DFT results

compound  space group  theory  refractive index at long wavelengths  electronic permittivity  refractive index at 589 nm  birefringence at long wavelengths  birefringence at 589 nm  Abbe number
C6K4N6V  P21/c  r²SCAN shifted to the HSE06 gap  1.64  2.68  1.67  0.017  0.018  26